crystal  space group  functional  result
RhSnBi  F-43m  r²SCAN  plasma frequency ω_p 5.41 eV; rms band velocity at the Fermi level 6.70 ×10⁵ m/s; resistivity–mean free path product (ρλ) 12.0 ×10⁻¹⁶ Ω m²
Ca3GeAs4  Pnma  r²SCAN+rVV10  Ge-site V_zz -2.81 ×10²¹ V/m²; EFG asymmetry (Ge) 0.71; unsigned quadrupole coupling constant (QCC) of Ge 13.3 MHz; highest zero-field quadrupole resonance frequency of the Ge nuclei 2.13 MHz
Zr6C2N  P4_2/mnm  r²SCAN  free-carrier plasma energy without interband screening 3.59 eV; unscreened plasma energy (minimum over polarisation directions) 3.40 eV; energy of the lowest plasmon mode 17.18 eV; percentage of solar radiation absorbed by an opaque slab 52 %; light transmittance τ_v of a 10 nm layer 36 %; width of the hyperbolic region 0.00 eV
doubly ordered perovskite WNiYNaO6  -  r²SCAN+U  CBM effective mass 11.00 m_e
InBaTeO6  P312  r²SCAN  E_f -1.70 eV per atom
strontium calcium copper silicide (SrCaCu2Si2)  P-3m1  r²SCAN  distance between the nearest copper and silicon atoms 2.34 Å; distance between the nearest calcium and copper atoms 3.17 Å; distance between the nearest strontium and silicon atoms 3.31 Å
Au2GeSb  R-3m  r²SCAN  mean atoms-in-molecules (AIM) charge on Au -0.54 e; mean atoms-in-molecules (AIM) charge on Ge 0.49 e; mean atoms-in-molecules (AIM) charge on Sb 0.59 e
Zr4IrPd intermetallic  P4/mcc  r²SCAN  average Bader volume per Zr atom 18.3 Å^3; average Bader volume per Ir atom 25.0 Å^3; average Bader volume per Pd atom 23.3 Å^3